| Compound | Symmetry | Case | experiment | Theory | Remark | Result |
|---|---|---|---|---|---|---|
| HfTi₂CN₂ | Imm2 | neutral Ti on the Hf site, 30-atom cell | - | PBEsol | - | near-Fermi-level density of states (DOS, window half-width ≈ 0.4 eV) 0.345 states/eV per atom |
| ReSi | P213 | Ru substituting for Re, 1 in 16 | - | PBEsol | - | ΔE_sub -0.6 eV |
| rock-salt lead telluride(110) surface | Fm3̄m | 13.6 Å film | - | PET-MAD-S 1.6 (machine-learned potential) | - | E_surf 0.3 J/m^2 |
| L10 FeNi | P4/mmm | neutral interstitial B atom, 32-atom cell | - | PBEsol | - | largest host-atom relaxation distance 0.143 Å |
| Ge₂Sb₄Se₃Te₅ | Cm | ultrathin sheet, 1 layer | - | LDA | - | calculated Eg (direct) 0.702 eV |
| CuPt-ordered Ga2PAs | R3m | (11-20) surface, 7.8 Å film | - | MACE-MPA-0 (machine-learned potential) | - | E_surf 0.6 J/m^2 |
| HfBaN₂(112̄0) surface | R3m | 3.6 Å film | - | PBEsol | - | electron affinity (EA) 2.2 eV |
| titanium phosphide(112̄0) surface | P6₃/mmc | 6.9 Å film | - | LDA | - | work function φ 4.6 eV |
| PdBi(112̄0) surface | P6₃/mmc | 8.5 Å film | - | LDA | doubtful | near-Fermi-level density of states (DOS, window half-width ≈ 0.2 eV) 0.573 states/eV per atom |
| GaInSe₂ | R3m | - | - | PET-MAD-S 1.6+D3(BJ) (machine-learned potential) | - | bulk modulus 31 GPa |
| AlGaP₂(100) surface | P4̄m2 | 9.7 Å film | - | PET-OMat-S (machine-learned potential) | - | E_surf 0.8 J/m^2 |
| β-GaS | P63/mmc | sheet, 2 layers | bulk GaS (hexagonal, P63/mmc): smallest direct gap 3.05 eV | revPBE+D3(BJ) | - | calculated Eg (direct) 2.243 eV |